Computed values

Ba₃Sc₄O₉ (space group R3̄, no. 148) ((112̄0) biaxial strain, ε = +3%) was studied in DD-r2SCANH, where its theoretical band gap equals 5.75 eV.